Computed values

Formula	Symmetry	System	Functional	Cell volume per atom [Å³ per atom]
In2TeS	Fmmm, No. 69	under uniaxial strain of -0.8% in the [001] direction	GGA-PBEsol	27.6